Calculated properties

DFT-PBEsol predicts that O interstitial at the asymmetric 77° (9 -5 -4 -3)/(-3 8 -5 -7) grain boundary in hcp Ru (site no. 3 of 116 in order of increasing energy from a machine-learning potential, 1.09 solutes per nm²) (remark: not checked against measurements) has a segregation energy from its most stable site in bulk Ru (negative if bound) of -2.35 eV.